Simulation summary

Al3Cu3MoW (Pmm2), uniaxial [100] strain of -0.8% by PBE → density of states within about 0.2 eV of the Fermi level 0.523 states/eV per atom, energy relative to the unstrained cell 0.263 meV/atom, uniaxial stress, positive in tension -0.683 GPa
alpha-Zr (P63/mmc) by LDA → density of states within about 0.2 eV of the Fermi level 1.040 states/eV per atom
ordered W0.5Mo0.5 (R-3m), at 6 gigapascals by WC (remark: doubtful: the k-mesh, or the interpolation on it, may be too coarse) → density of states within about 0.2 eV of the Fermi level 0.772 states/eV per atom, mean Fermi velocity 6.865 10⁵ m/s
TaZrSiGe (Pmm2) by r2SCAN → density of states within about 0.2 eV of the Fermi level 0.368 states/eV per atom
BiSnBr (P3m1) by LDA (remark: doubtful) → density of states within about 0.2 eV of the Fermi level 0.441 states/eV per atom
cubic Laves phase yttrium dialuminide, at the lattice parameters of LuAl2 by AM05 → density of states within about 0.2 eV of the Fermi level 0.645 states/eV per atom
ordered Ta0.5Nb0.5N (Pmma), uniaxial [010] strain of +1% by vdW-DF → density of states within about 0.2 eV of the Fermi level 0.181 states/eV per atom
ZrZnH6 (R-3m), at 5 gigapascals by PBEsol (remark: doubtful) → density of states within about 0.2 eV of the Fermi level 0.079 states/eV per atom
delta-hafnium mononitride by LDA → density of states within about 0.2 eV of the Fermi level 0.293 states/eV per atom, mean Fermi velocity 11.26 10⁵ m/s
InSbSe3 (R3m), at 8 gigapascals by LDA → density of states within about 0.2 eV of the Fermi level 0.369 states/eV per atom
rock-salt vanadium monocarbide by LDA → density of states within about 0.2 eV of the Fermi level 0.528 states/eV per atom, mean Fermi velocity 4.919 10⁵ m/s, shear modulus (Hill average) 245.7 GPa, Young's modulus (Hill average) 597.3 GPa, elastic constant C11 751.3 GPa, elastic constant C12 149.3 GPa [measured: shear modulus = 159 GPa, Young's modulus = 422 GPa]
TaSi3C4 (P3m1) by RPBE → density of states within about 0.2 eV of the Fermi level 0.339 states/eV per atom
VSrO2Se (P4/mmm), at the lattice parameters of SrNbO2Se by PW91 → density of states within about 0.2 eV of the Fermi level 0.387 states/eV per atom
Al3Pt2 (P-3m1) by rSCAN → density of states within about 0.2 eV of the Fermi level 0.164 states/eV per atom
Ni3PdSiGe3 (Pm) by PW91 → density of states within about 0.2 eV of the Fermi level 0.308 states/eV per atom
HfCrN2 (Pmm2) by PBEsol → density of states within about 0.2 eV of the Fermi level 0.222 states/eV per atom, mean Fermi velocity 2.346 10⁵ m/s